Calculated properties

| Crystal | System | Functional | Remark | Minimum Ti-Mo distance between adsorbate Ti and surface Mo [Å] | Minimum I-Mo distance between adsorbate I and surface Mo [Å] | Largest I-Ti bond length change upon adsorption [Å] |
|---|---|---|---|---|---|---|
| TiI4 on an otherwise clean Mo(110) surface | adsorbed without dissociation, 0.89/nm² | r2SCAN+rVV10 | partly dissociated, with a bond stretched by over 18%; at best metastable, as a reacted form is lower in r2SCAN+rVV10 | 2.52 | 2.84 | 0.469 |